Q: What does HSE06 give for a Sn-on-vanadium substitution (Sn_V) in magnesium metavanadate [C2/m] (1-in-12 replacement) (remark: doubtful: a label or description may not fit the structure that was computed)?
A: The computed largest Eg near the Fermi energy is 2.355 eV.